DFT results

With rev-vdW-DF2, we obtain for SiF₃CH₃ adsorbed on the Ir (111) facet a zero-point energy change on adsorption of 0.01 eV, a net Bader charge on the adsorbate of -0.05 e, a work function change on adsorption (one adsorbate per 1.03 nm²) of -0.09 eV and a highest harmonic wavenumber of the adsorbate of 3039 cm-1.